DFT results

amorphous InGaZnO4, O atom (bonded to 1 In and 3 Zn at 1.90 to 2.26 Å), defect-free, quenched sample 3
functional: DFT-r2SCAN
remark: such values missed their lab check; a learned potential made the glass
¹⁷O quadrupole coupling C_Q (eQV_zz/h): 2.55 MHz
EFG asymmetry parameter η: 0.75